First-principles data

[RPBE] trigonal HfSi3O8 [P3m1, trigonal] (remark: doubtful: it includes the strain energy of another functional's geometry): formation enthalpy = -2.7 eV atom⁻¹
[vdW-DF] trigonal Sn2SSeTe2 [P3m1, trigonal] (remark: doubtful: it includes the strain energy of another functional's geometry): formation enthalpy = -0.1 eV atom⁻¹
[r2SCAN meta-GGA] trigonal AlGa2As2Sb [P3m1, trigonal]: formation enthalpy = -0.4 eV atom⁻¹
[r2SCAN meta-GGA] orthorhombic BAl6PAs6 [Imm2, orthorhombic] (remark: doubtful: it includes the strain energy of another functional's geometry): formation enthalpy = -0.5 eV atom⁻¹
[r2SCAN meta-GGA] tetragonal aluminum tantalate [P-4m2, tetragonal]: formation enthalpy = -3.0 eV atom⁻¹
[SCAN] hexagonal AuMnP [P-62m, hexagonal] (remark: doubtful: it includes the strain energy of another functional's geometry): formation enthalpy = 0.0 eV atom⁻¹
[DFT-LDA] rhombohedral Li2SbVO6 [R-3, rhombohedral]: formation enthalpy = -2.2 eV atom⁻¹
[r2SCAN meta-GGA] Sb4AlP2As3 [I-4m2]: formation enthalpy = 0.2 eV atom⁻¹
[PBE+U] triclinic VMgGeO5 [P-1, triclinic]: formation enthalpy = -2.5 eV atom⁻¹
[DFT (PBE)] orthorhombic InSc2YN4 [Cccm, orthorhombic] (remark: doubtful: it includes the strain energy of another functional's geometry): formation enthalpy = -1.3 eV atom⁻¹
[DFT (PBEsol)] orthorhombic CdGaCu [Pmmm, orthorhombic]: formation enthalpy = 0.0 eV atom⁻¹
[MACE-MPA-0 (machine-learned potential)] monoclinic AlGa2ScO6 [Cm, monoclinic]: formation enthalpy = -2.7 eV atom⁻¹